Calculated properties

According to DFT-HSE06, a complex of a Ca-on-Zr substitution and a Ta-on-Zr substitution in m-zirconia (charge -2, spin 1/2, about C1 symmetry, nucleus: Zr with 7 O at 2.06 to 2.27 Å, 3.43 Å from the atom with the most spin) (remark: hardly checked against measurements for such a metal; the isotropic part is numerically unsure by about 3 MHz; the isotropic part lacks core polarization) has an isotropic component of the ⁹¹Zr hyperfine tensor of -10.6 MHz.